First-principles data

1. Mn3SiN (space group No. 140): DFT-r2SCAN formation energy per atom -0.41 eV/atom